Simulation summary

We ran r2SCAN+rVV10 on CsAgTe3 [C2/c] and found that its cell volume per atom is 37.5 Å3/atom. When YPd2Zn3 [P6/mmm] is calculated with r2SCAN, the imaginary part of the interband dielectric function at 3 eV is 7.9 and the imaginary part of the interband dielectric function at 5 eV is 6.4. When YBi3Te6 [P21/m] is calculated with r2SCAN+rVV10, the VB1–VB2 splitting is 0.25 eV. We ran HSE06 on CaNiRhO4 [C2/c] and found that its computed bandgap energy is 1.03 eV. We ran r2SCAN on SrLaB12 [P4/mmm] and found that its volume-normalised absorption cross-section of a small spherical particle in water over 400–700 nm is 6.4 μm²/μm³ and its volume-normalised absorption cross-section of a small spherical particle in water over 700–1350 nm is 20 μm²/μm³. We ran r2SCAN+rVV10 on Th3Bi2N2 [C2/m] and found that its CIE L* is 71, its CIELAB a* is 1, its b* (CIELAB color) is -3 and its CIELAB chroma C* is 3. We ran r2SCAN+U on SrCuVO4(OH) [P212121] and found that its E_hull is 0.0 meV/atom and its density ρ is 4.39 g cm⁻³. We ran r2SCAN+rVV10 on Ba3GeAs4 [Pnma] and found that its elastic stiffness C11 is 66.0 GPa, its elastic stiffness C12 is 27.6 GPa, its elastic stiffness C13 is 13.9 GPa, its elastic stiffness C22 is 78.3 GPa, its elastic stiffness C23 is 20.3 GPa and its elastic stiffness C33 is 77.5 GPa. When LaRh2Zn2 [I4/mmm] is calculated with r2SCAN, the average atomic basin volume of lanthanum from Bader analysis is 21.1 Å³, the average atomic basin volume of rhodium from Bader analysis is 20.7 Å³ and the average atomic basin volume of zinc from Bader analysis is 14.8 Å³. We ran r2SCAN+U on orthorhombic Pr2NiO4 [Cmce] and found that its average Bader charge of Pr is 2.16 e, its average Bader charge of Ni is 1.26 e and its average Bader charge of O is -1.40 e. When C8H12HgN2S2 [C2/c] is calculated with r2SCAN+SOC, the valence-band spin splitting Δ_v is 0.00 meV, the coefficient α of the SOC-induced valence-band spin splitting is 0.00 eV Å, the energy separation of the spin-split conduction bands is 0.00 meV and the linear spin-splitting coefficient of the conduction band is 0.00 eV Å. We ran r2SCAN on Sc2Mn2Si2C [C2/m] and found that its elastic stiffness C11 is 270 GPa, its elastic stiffness C12 is 99.0 GPa, its elastic stiffness C13 is 60.5 GPa, its elastic stiffness C22 is 204 GPa, its elastic stiffness C23 is 106 GPa and its elastic stiffness C33 is 237 GPa. We ran r2SCAN+U+rVV10 on KLiFeCl4 [P21] and found that its energy separation to the next valence band of the same spin is 0.62 eV. When CuBeP [P4/nmm] is calculated with r2SCAN shifted to the HSE06 gap, the refractive index in the long-wavelength limit is 3.52, the ε_∞ is 12.4, the refractive index at 589 nm is 4.16, the long-wavelength refractive-index anisotropy is 0.012, the Δn(589 nm) is 0.141 and the direct absorption onset at α = 1 μm⁻¹ is 2.04 eV. We ran r2SCAN on VGe2 [Fddd] and found that its elastic stiffness C44 is 43.3 GPa, its elastic stiffness C55 is 71.4 GPa and its elastic stiffness C66 is 73.8 GPa. We ran r2SCAN+rVV10 on CsHgBr3 [Pm-3m] (remark: metallic, and in good metals electrons carry most of the heat) and found that its Pugh's ratio B/G is 2.66, its P-wave velocity V_P is 2.89 km s⁻¹, its S-wave velocity V_S is 1.45 km s⁻¹, its Debye velocity is 1.62 km s⁻¹, its Debye temperature T_D is 149 K and its κ_min is 0.31 W/m·K.